hydroxylated monoclinic HfO2(-111) slab carrying 2.3 bridging and 2.3 terminal OH groups per square nanometer, band of the symmetric Al-C stretch of CH2 bonded to Al and C (mixed with the Hf-O stretch of OH bonded to Al and Hf; one mode per cell) at the reacting site after the step O-H* + AlEt3 → O-AlEt2* + C2H6, 1.3 nm² surface cell; DFT (PBEsol) (remark: not checked against measurements; the product may have lower forms); infrared intensity I_⊥ (per cell, field perpendicular to the surface plane) 1.0 km/mol
4H-CSi, Pd replacing Si, 4H polytype, charge -1, spin 3/2, on the hexagonal site of Si, about C3v symmetry, nucleus: Si with 4 C at 1.83 to 1.90 Å, 3.09 Å from the atom with the most spin, mean of 6 alike; DD-PBE0 on HSE06 geometries; ∫(ρ↑ − ρ↓) dV over the atom's Voronoi cell 0.025 electrons
intermediate in the aqueous cleavage of the Si-O bond of Si(OH)3-OSO2OH (a cluster model of SiO2 in sulfuric acid) by water (helped by NH3), 3 further explicit waters, etchant at 1 mol/L, associative path; at this point: adduct; B3LYP-D4/C-PCM; length of the Si–O bond to the leaving group 1.843 angstrom
Ni(tmeda)Cl2* + Al(C2H5)3* → Ni(tmeda)Cl* + Al(C2H5)3Cl* on the Al-terminated NiAl(100) surface, tmeda: tetramethylethylenediamine; rev-vdW-DF2 (remark: the barrier may be far too high, as the path may not begin at the reactant's lowest pose); nickel-chlorine distance in the activated complex (bond being broken) 2.72 angstrom; forming Cl-Al bond distance at the TS 3.11 angstrom; magnitude of the imaginary frequency at the transition state in the rigid-slab approximation 59 cm⁻¹; net Bader charge of the adsorbate at the transition state -2.63 e; ZPE correction to the forward barrier -0.01 eV
(2×2) adatom and rest-atom reconstruction of bare Si(111), C atom (in C2H5S; bonded to 2 H, C and S) of reacted EtSH (split into C2H5S (on Si) and H (on Si)), adsorbate coverage of 0.65 per nm²; HSE06 ΔSCF on r2SCAN+rVV10 geometries (remark: its lab check passed, but had no case like this; the real surface's full reconstruction is left out; other products may be lower); binding energy E_b of the carbon 1s level with respect to the vacuum level of the surface without adsorbates (calibrated to one measured line) 289.88 eV
gaseous SbH(iPr)2, name: hydridodiisopropylantimony; ωB97M-V//ωB97X-D3(BJ) (remark: not checked against measurements; the ion is at best metastable); adiabatic electron affinity (AEA) -0.69 eV; vertical detachment energy (VDE) of the anion 0.40 eV
α-quartz O2Si in P3_221, pair made of P replacing Si and a Si vacancy, total magnetization (μB): 1 for q = 0, 0 for q = -1, metastable minimum for q = 0; HSE06 hybrid DFT (remark: such energies were too low in their lab check); E_em^vert (e⁻ capture, initial q = 0) 3.89 eV; vertical photoionisation energy for electron release from charge state -1 6.82 eV; vertical luminescence energy for valence-band hole capture, initial defect charge -1 1.00 eV; E_abs for hole photoemission to the valence band from q = 0 (vertical) 3.93 eV
hydroxylated α-Al2O3(0001), with 15.3 bridging OH per nm², reaction O-H* + AlMeCl2 → O-AlCl2* + CH4 (first ligand exchange), 1.37 nm² cell; RPBE//r2SCAN+rVV10 (remark: not checked against measurements); reactant adsorption energy (negative if bound) -0.85 eV; E_rxn (non-interacting reactants to non-interacting products) -2.11 eV; ΔE_rxn (separated reactants → separated products, best site found) -2.34 eV; ΔE_rxn from separated reactants to products still adsorbed on the surface -2.00 eV; ΔE for desorption of the volatile product -0.11 eV